Simulation summary

| compound | space group | system | functional | N–H–Hf bond angle [deg] | H···A distance (A = nearest acceptor faced by N–H, here O) [Å] | R(N···O) to the nearest acceptor faced by the N–H group [Å] | N–H···O bond angle for the closest acceptor that N–H points towards [deg] |
|---|---|---|---|---|---|---|---|
| HfSiO4 | I41/amd | N on O's site next to interstitial H, charge 0, C1 symmetry, atom: the defect's H, with 1 N and 1 Hf as neighbours | r²SCAN | 65 | 2.12 | 3.11 | 162 |